[PET-OMat-S+D3(BJ) (machine-learned potential)] Hf2Sn3S4Se6 (space group P3m1) (remark: without LO-TO splitting): top zone-centre optical mode = 329 1/cm
[LDA] Mn3Pb (space group Cmcm): average DOS within approximately ±0.2 eV of the Fermi level = 1.561 states/eV per atom, electron spin polarization in an energy window around EF = 60.66 %, largest local spin magnetic moment μ_spin = 1.500 μB